Calculated properties

crystal & case & functional & remark & transition-state energy relative to the adsorbed reactant [eV] \\
\hline
cleavage of hydrogen from surface-bound AlH3Cl, with AlH2Cl and H both staying adsorbed, on NiAl(100) terminated by aluminum & - & RPBE//rev-vdW-DF2 & - & 0.46 \\
the reaction Ru(dmbd)(CO)* → Ru(dmbd)* + CO* on Al/Ru-terminated RuAl(110) & dmbd: 2,3-dimethylbutadiene & r2SCAN+rVV10//rev-vdW-DF2 & the same calculation in rev-vdW-DF2 missed its lab check; the slab's lower magnetic state isn't used & 0.42 \\
cleavage of iodine from surface-bound MoOI3, with MoOI2 and I both staying adsorbed, on Mo5Si3(110) terminated by silicon & - & RPBE//rev-vdW-DF2 & the barrier may be too low, as DFT didn't follow the whole path & 0.25 \\
reaction Me-amd* → CH3CNCH3* + CH3N* on Al/Cu-terminated η2-CuAl(001) (axes b < c < a) & Me-amd: N,N'-dimethylacetamidinate & r2SCAN+rVV10//rev-vdW-DF2 & the same calculation in rev-vdW-DF2 missed its lab check; a much lower path may exist & 1.46 \\